Relaxed structures from a DFT study of these cases:
- Sc in place of one Si atom in the top plane of the Co/Si-terminated CoSi(100) surface
- Sc in place of one Si atom 0.6 Å below the Co/Si-terminated CoSi(100) surface
- Sc in place of one Si atom 3.0 Å below the Co/Si-terminated CoSi(100) surface
- Sc in place of one Si atom 4.4 Å below the Co/Si-terminated CoSi(100) surface

They can include metastable forms, forms that only their symmetry keeps from distorting, and reference structures, such as a clean host or a free molecule. Many lattices were held, and may come from another functional. Learned potentials proposed many of the starting structures, and made any amorphous part.

A slab (40 Co, 1 Sc and 39 Si atoms), relaxed in rev-vdW-DF2 with the first 24 atoms held:
80
Lattice="8.833 0 0 0 8.833 0 0 0 23.3" pbc="T T F"
Co 3.776 1.568 5.5
Co 8.193 1.568 5.5
Co 3.776 5.985 5.5
Co 8.193 5.985 5.5
Si 2.903 3.722 5.555
Si 7.319 3.722 5.555
Si 2.903 8.139 5.555
Si 7.319 8.139 5.555
Si 1.514 1.514 6.374
Si 5.93 1.514 6.374
Co 0.64 3.776 6.428
Co 5.056 3.776 6.428
Si 1.514 5.93 6.374
Si 5.93 5.93 6.374
Co 0.64 8.193 6.428
Co 5.056 8.193 6.428
Co 2.848 2.848 7.708
Co 7.265 2.848 7.708
Co 2.848 7.265 7.708
Co 7.265 7.265 7.708
Si 3.722 0.695 7.763
Si 8.139 0.695 7.763
Si 3.722 5.111 7.763
Si 8.139 5.111 7.763
Co 1.576 0.632 8.634
Co 5.993 0.632 8.63
Si 0.689 2.892 8.57
Si 5.104 2.892 8.566
Co 1.576 5.044 8.632
Co 5.994 5.046 8.631
Si 0.687 7.309 8.564
Si 5.105 7.309 8.565
Co 3.777 1.554 9.922
Co 8.198 1.555 9.922
Co 3.777 5.969 9.917
Co 8.196 5.967 9.92
Si 2.899 3.705 9.979
Si 7.326 3.708 9.976
Si 2.903 8.127 9.971
Si 7.32 8.127 9.972
Si 1.51 1.499 10.801
Si 5.932 1.504 10.782
Co 5.057 3.762 10.829
Si 1.512 5.915 10.78
Si 5.929 5.918 10.782
Co 0.639 8.179 10.824
Co 5.059 8.176 10.825
Co 0.645 3.748 10.854
Co 2.836 2.831 12.13
Co 7.257 2.835 12.119
Co 2.838 7.255 12.114
Co 7.246 7.251 12.116
Si 3.719 0.67 12.197
Si 8.155 0.679 12.207
Si 3.72 5.088 12.19
Si 8.137 5.074 12.198
Co 1.57 0.646 13.048
Co 5.998 0.638 12.992
Si 5.121 2.898 12.987
Co 1.569 5.077 12.997
Co 5.985 5.064 13.011
Si 0.678 7.305 12.967
Si 5.1 7.32 12.994
Si 0.733 2.865 13.087
Co 3.77 1.602 14.287
Co 8.128 1.566 14.325
Co 3.713 5.997 14.301
Co 8.099 5.99 14.298
Si 2.866 3.761 14.547
Si 2.854 8.166 14.534
Si 7.286 3.724 14.56
Si 7.269 8.169 14.556
Si 5.902 1.591 15.149
Co 5.079 3.802 15.106
Co 0.621 3.907 15.091
Si 1.47 6.027 15.149
Co 0.618 8.131 15.065
Co 5.059 8.224 15.099
Si 5.864 6.018 15.16
Sc 1.549 1.593 15.655

A slab (40 Co, 1 Sc and 39 Si atoms), relaxed in rev-vdW-DF2 with the first 24 atoms held:
80
Lattice="8.833 0 0 0 8.833 0 0 0 23.3" pbc="T T F"
Co 3.776 1.568 5.5
Co 8.193 1.568 5.5
Co 3.776 5.985 5.5
Co 8.193 5.985 5.5
Si 2.903 3.722 5.555
Si 7.319 3.722 5.555
Si 2.903 8.139 5.555
Si 7.319 8.139 5.555
Si 1.514 1.514 6.374
Si 5.93 1.514 6.374
Co 0.64 3.776 6.428
Co 5.056 3.776 6.428
Si 1.514 5.93 6.374
Si 5.93 5.93 6.374
Co 0.64 8.193 6.428
Co 5.056 8.193 6.428
Co 2.848 2.848 7.708
Co 7.265 2.848 7.708
Co 2.848 7.265 7.708
Co 7.265 7.265 7.708
Si 3.722 0.695 7.763
Si 8.139 0.695 7.763
Si 3.722 5.111 7.763
Si 8.139 5.111 7.763
Co 1.576 0.633 8.631
Co 5.992 0.635 8.631
Si 0.691 2.894 8.569
Si 5.104 2.896 8.567
Co 1.576 5.046 8.634
Co 5.992 5.047 8.634
Si 0.689 7.308 8.564
Si 5.103 7.306 8.564
Co 3.777 1.556 9.917
Co 8.196 1.559 9.919
Co 3.776 5.963 9.927
Co 8.197 5.97 9.918
Si 2.908 3.712 9.981
Si 7.322 3.711 9.978
Si 2.901 8.121 9.967
Si 7.32 8.128 9.964
Si 1.514 1.505 10.788
Si 5.924 1.51 10.787
Co 5.058 3.762 10.84
Si 1.518 5.915 10.79
Si 5.922 5.918 10.788
Co 0.642 8.178 10.826
Co 5.056 8.177 10.815
Co 0.649 3.757 10.852
Co 2.852 2.83 12.125
Co 7.254 2.838 12.125
Co 2.832 7.256 12.113
Co 7.255 7.262 12.105
Si 3.719 0.665 12.172
Si 8.145 0.68 12.177
Si 8.14 5.099 12.173
Si 3.704 5.064 12.252
Co 1.574 0.632 13.009
Co 5.995 0.649 13.001
Si 5.079 2.908 13.039
Co 1.554 5.087 13.035
Co 5.982 5.079 13.007
Si 0.688 7.311 12.994
Si 5.113 7.332 12.978
Si 0.766 2.899 13.055
Co 3.759 1.459 14.296
Co 8.148 1.549 14.289
Co 8.137 5.984 14.296
Co 3.758 6.083 14.31
Si 7.36 3.722 14.374
Si 7.295 8.151 14.51
Si 2.862 8.157 14.606
Sc 2.957 3.749 14.944
Co 0.637 8.182 15.11
Co 5.107 8.218 15.108
Si 1.444 1.501 15.218
Si 5.911 1.562 15.186
Co 0.588 3.773 15.174
Co 5.314 3.809 15.174
Si 1.443 6.028 15.202
Si 5.913 6.057 15.166

A slab (40 Co, 1 Sc and 39 Si atoms), relaxed in rev-vdW-DF2 with the first 24 atoms held:
80
Lattice="8.833 0 0 0 8.833 0 0 0 23.3" pbc="T T F"
Co 3.776 1.568 5.5
Co 8.193 1.568 5.5
Co 3.776 5.985 5.5
Co 8.193 5.985 5.5
Si 2.903 3.722 5.555
Si 7.319 3.722 5.555
Si 2.903 8.139 5.555
Si 7.319 8.139 5.555
Si 1.514 1.514 6.374
Si 5.93 1.514 6.374
Co 0.64 3.776 6.428
Co 5.056 3.776 6.428
Si 1.514 5.93 6.374
Si 5.93 5.93 6.374
Co 0.64 8.193 6.428
Co 5.056 8.193 6.428
Co 2.848 2.848 7.708
Co 7.265 2.848 7.708
Co 2.848 7.265 7.708
Co 7.265 7.265 7.708
Si 3.722 0.695 7.763
Si 8.139 0.695 7.763
Si 3.722 5.111 7.763
Si 8.139 5.111 7.763
Co 1.576 0.641 8.64
Co 5.998 0.632 8.629
Si 0.688 2.894 8.575
Si 5.108 2.897 8.565
Co 1.573 5.048 8.631
Co 5.992 5.037 8.629
Si 0.694 7.316 8.575
Si 5.105 7.295 8.551
Co 3.766 1.573 9.874
Co 8.194 1.559 9.932
Co 3.772 5.961 9.921
Co 8.193 5.965 9.917
Si 2.888 3.717 9.994
Si 7.303 3.701 9.987
Si 2.917 8.128 9.993
Si 7.347 8.128 9.967
Si 1.514 1.533 10.831
Si 5.921 1.49 10.795
Co 0.615 3.771 10.845
Si 1.49 5.911 10.792
Si 5.934 5.893 10.784
Co 5.129 8.111 10.767
Co 0.656 8.192 10.845
Co 5.043 3.747 10.858
Co 2.788 7.185 12.136
Co 7.259 7.254 12.118
Si 8.151 0.704 12.199
Co 7.226 2.857 12.158
Co 2.764 2.963 12.196
Si 3.696 5.093 12.225
Si 8.118 5.099 12.212
Sc 3.716 0.674 12.297
Co 6.089 0.672 13.041
Co 5.96 5.084 13.031
Si 0.653 7.336 13.035
Si 5.121 7.301 12.978
Co 1.418 0.696 13.13
Si 0.636 2.936 13.061
Si 5.061 2.922 13.068
Co 1.51 5.097 13.073
Co 3.673 6.038 14.334
Co 8.094 6.015 14.336
Co 8.081 1.621 14.385
Co 3.627 1.68 14.553
Si 2.83 3.828 14.617
Si 7.263 3.78 14.567
Si 2.799 8.218 14.63
Si 7.265 8.173 14.57
Co 5.014 8.272 15.042
Si 5.84 1.637 15.208
Co 0.612 3.839 15.188
Co 5.057 3.862 15.153
Si 1.42 6.047 15.214
Si 5.836 6.076 15.17
Co 0.597 8.224 15.189
Si 1.375 1.626 15.276

A slab (40 Co, 1 Sc and 39 Si atoms), relaxed in rev-vdW-DF2 with the first 24 atoms held:
80
Lattice="8.833 0 0 0 8.833 0 0 0 23.3" pbc="T T F"
Co 3.776 1.568 5.5
Co 8.193 1.568 5.5
Co 3.776 5.985 5.5
Co 8.193 5.985 5.5
Si 2.903 3.722 5.555
Si 7.319 3.722 5.555
Si 2.903 8.139 5.555
Si 7.319 8.139 5.555
Si 1.514 1.514 6.374
Si 5.93 1.514 6.374
Co 0.64 3.776 6.428
Co 5.056 3.776 6.428
Si 1.514 5.93 6.374
Si 5.93 5.93 6.374
Co 0.64 8.193 6.428
Co 5.056 8.193 6.428
Co 2.848 2.848 7.708
Co 7.265 2.848 7.708
Co 2.848 7.265 7.708
Co 7.265 7.265 7.708
Si 3.722 0.695 7.763
Si 8.139 0.695 7.763
Si 3.722 5.111 7.763
Si 8.139 5.111 7.763
Co 5.989 0.593 8.546
Co 1.571 0.618 8.615
Si 0.707 2.913 8.567
Si 5.099 2.888 8.58
Co 1.573 5.064 8.639
Co 5.996 5.051 8.646
Si 0.683 7.316 8.571
Si 5.101 7.299 8.567
Co 3.676 1.559 9.89
Co 8.289 1.582 9.917
Co 3.755 5.979 9.914
Co 8.197 5.994 9.941
Si 2.904 3.735 9.996
Si 7.353 3.744 10.019
Si 2.886 8.13 9.988
Si 7.314 8.143 9.976
Si 1.541 1.524 10.816
Sc 5.963 1.542 10.842
Si 1.522 5.953 10.806
Si 5.946 5.96 10.808
Co 5.012 8.091 10.842
Co 0.669 3.798 10.87
Co 5.057 3.869 10.865
Co 0.644 8.204 10.852
Si 3.75 0.685 12.217
Co 2.885 2.868 12.161
Si 3.744 5.139 12.235
Si 8.182 5.167 12.235
Co 2.849 7.278 12.166
Co 7.277 7.314 12.163
Si 8.178 0.731 12.263
Co 7.372 2.966 12.278
Si 0.707 7.366 13.041
Co 1.604 0.692 13.054
Si 0.757 2.94 13.058
Si 5.157 2.95 13.061
Co 1.605 5.118 13.057
Co 6.025 5.123 13.072
Si 5.135 7.348 13.056
Co 6.032 0.675 13.171
Co 3.763 1.598 14.358
Co 8.186 1.617 14.399
Co 3.758 6.019 14.361
Co 8.175 6.039 14.369
Si 2.937 3.772 14.557
Si 7.349 3.797 14.62
Si 2.93 8.191 14.568
Si 7.346 8.194 14.633
Si 1.52 1.633 15.219
Co 0.728 3.842 15.164
Co 5.125 3.833 15.173
Si 5.917 6.045 15.232
Si 1.508 6.057 15.208
Co 5.115 8.231 15.201
Co 0.721 8.253 15.162
Si 5.909 1.641 15.272
